Simulation summary

V2N (divanadium nitride) (space group P-31m), Re_{V}; PBEsol on r2SCAN geometries (remark: not checked against measurements); heat of solution of rhenium (references: bulk Re and bulk V) 1.71 eV
RhSi (rhodium silicide) (space group Pnma), Sn_{Rh}; r²SCAN (remark: not checked against measurements); heat of solution of tin (references: bulk Sn and bulk Rh) 3.43 eV
Pd2Si (palladium silicide) (space group P-62m), Al_{Pd}, most stable of the symmetry-inequivalent sites, chemical-potential limits from the pure elements or the onset of spontaneous vacancies, other compounds neglected; optB86b-vdW on r2SCAN geometries (remark: not checked against measurements); heat of solution of bulk aluminum at the Pd-rich limit 0.44 eV; heat of solution of bulk aluminum at the Si-rich limit -0.57 eV
TiN (titanium nitride) (space group Fm-3m), Ir_{Ti}, chemical-potential range limited by precipitation of the pure elements or by vacancies forming spontaneously, without other compounds as competing phases; r²SCAN (remark: not checked against measurements); heat of solution of bulk iridium at the Ti-rich limit 5.79 eV; heat of solution of bulk iridium at the N-rich limit 3.58 eV
RuTi (space group Pm-3m), La_{Ru}, chemical-potential range limited by precipitation of the pure elements or by vacancies forming spontaneously, without other compounds as competing phases; r²SCAN (remark: not checked against measurements; may not be converged with the cell's size); heat of solution of bulk lanthanum at the Ru-rich limit 6.06 eV; heat of solution of bulk lanthanum at the Ti-rich limit 4.36 eV
Ni2Al3 (space group P-3m1), sulfur trapped by the aluminum vacancy, lowest-energy V_Al site, S coordination: 5 Ni + 6 Al, incl. E_f(V_Al), μ_S from H2S with H2 released, μ_Al from pure Al; r2SCAN+rVV10 on rescaled r2SCAN geometries (remark: not checked against measurements); energy of solution ΔE_sol (ZPE not included) 1.59 eV; E_sol incl. r2SCAN ZPE 1.48 eV
RuAl (ruthenium aluminide) (space group Pm-3m), I_{i}, lowest-energy site, I referenced to gas-phase I2; RPBE on rescaled r2SCAN geometries (remark: not checked against measurements; the lowest interstitial has a host atom off its site, which may take a high barrier to reach; the small cell strains the interstitial, raising its energy); energy of solution ΔE_sol (ZPE not included) 8.29 eV; E_sol incl. r2SCAN ZPE 8.32 eV
TaN (tantalum nitride) (space group P-6m2), K_{Ta}; PBEsol on r2SCAN geometries (remark: not checked against measurements; a structure wasn't relaxed in its final electronic state); heat of solution of potassium (references: bulk K and bulk Ta) 7.00 eV
ZrSi2 (space group Cmcm), B trapped at a vacancy of Si, the lowest of the inequivalent Si sites, B next to 2 Si, including the vacancy's formation, B taken from α-rhombohedral B, removed Si referred to the pure element; r²SCAN (remark: not checked against measurements); energy of solution ΔE_sol (ZPE not included) 0.27 eV
WSi2 (tungsten disilicide) (space group I4/mmm), K_{Si}; PBEsol on r2SCAN geometries (remark: not checked against measurements; may not be converged with the cell's size); heat of solution of potassium (references: bulk K and bulk Si) 6.95 eV
Ni3Al (trinickel aluminide) (space group Pm-3m), bromine trapped by the aluminum vacancy, bromine absorbed from gaseous Br2 at a site bordered by 12 Ni, counting the cost of creating the vacancy by moving one Al to its elemental phase; r2SCAN+rVV10 on rescaled r2SCAN geometries (remark: not checked against measurements; run without spin, though r2SCAN would give the crystal moments); energy of solution ΔE_sol (ZPE not included) 4.13 eV; E_sol incl. r2SCAN ZPE 4.13 eV
single interstitial Ir atom in a-TiO2, charge state +1, EF at midgap, averaged over the lowest-energy site of each cell; PBEsol on r2SCAN geometries (remark: not checked against measurements; a learned potential made the glass); incorporation energy with respect to bulk Ir 1.36 eV; solution energy with a gas-phase Ir atom as reference -7.02 eV
TiSi (space group Pnma), I trapped at a vacancy of Ti, I next to 6 Si and 4 Ti, host Si displaced off the lattice sites, including the vacancy's formation, I taken from HI with release of H2, removed Ti referred to the pure element; r²SCAN (remark: not checked against measurements); energy of solution ΔE_sol (ZPE not included) 6.40 eV; ZPE-corrected solution energy 6.42 eV
HfC (hafnium carbide) (space group Fm-3m), Pd_{Hf}, chemical-potential range limited by precipitation of the pure elements or by vacancies forming spontaneously, without other compounds as competing phases; RPBE on r2SCAN geometries (remark: not checked against measurements); heat of solution of bulk palladium at the Hf-rich limit 4.45 eV; heat of solution of bulk palladium at the C-rich limit 3.33 eV
V atom dissolved interstitially in amorphous Zr41Si11N48, initially placed in the largest voids and relaxed, averaged over sites; PBEsol on r2SCAN geometries (remark: not checked against measurements; a learned potential made the glass); incorporation energy with respect to bulk V -0.07 eV
single interstitial Ti atom in a-Si3N4, charge state +1, EF at midgap, averaged over the lowest-energy site of each cell; r2SCAN+rVV10 on r2SCAN geometries (remark: not checked against measurements; a learned potential made the glass; the guest binds to a flaw of the glass in some cells); incorporation energy with respect to bulk Ti -0.42 eV; solution energy with a gas-phase Ti atom as reference -5.29 eV
MoN (molybdenum mononitride) (space group Pnma), Rh_{i}; optB86b-vdW on r2SCAN geometries (remark: not checked against measurements; the perfect host can distort, which makes this less sure); E_sol(Rh) vs. bulk Rh 7.19 eV
Ti5Si3 (pentatitanium trisilicide) (space group P6_3/mcm), Zr_{Si}; RPBE on r2SCAN geometries (remark: not checked against measurements); heat of solution of zirconium (references: bulk Zr and bulk Si) 3.96 eV
Ti2AlN (space group P6_3/mmc), Bi_{Ti}; PBEsol on r2SCAN geometries (remark: not checked against measurements); heat of solution of bismuth (references: bulk Bi and bulk Ti) 4.81 eV
NbSi2 (niobium disilicide) (space group P6_222), Rh_{Nb}, chemical-potential range limited by precipitation of the pure elements or by vacancies forming spontaneously, without other compounds as competing phases; r²SCAN (remark: not checked against measurements); heat of solution of bulk rhodium at the Nb-rich limit 1.09 eV; heat of solution of bulk rhodium at the Si-rich limit -0.52 eV
ZrC (zirconium carbide) (space group Fm-3m), Cd_{Zr}; RPBE on r2SCAN geometries (remark: not checked against measurements); heat of solution of cadmium (references: bulk Cd and bulk Zr) 6.78 eV
W2C (ditungsten carbide) (space group P-31m), Zr_{W}, chemical-potential range limited by precipitation of the pure elements or by vacancies forming spontaneously, without other compounds as competing phases; RPBE on r2SCAN geometries (remark: not checked against measurements); heat of solution of bulk zirconium at the W-rich limit -1.25 eV; heat of solution of bulk zirconium at the C-rich limit -1.30 eV
Ta (tantalum) (space group P4_2/mnm), Ir_{Ta}, lowest-energy inequivalent site; PBEsol on r2SCAN geometries (remark: not checked against measurements); E_sol(Ir) vs. bulk Ir -1.92 eV
single interstitial Zr atom in a-HfO2, net charge 0, mean of per-cell minimum-energy sites; DD-PBE0 on r2SCAN geometries (remark: not checked against measurements; a learned potential made the glass; charge or spin leaves the guest in some cells; the glass settled further in some cells); solution energy with a gas-phase Zr atom as reference -4.44 eV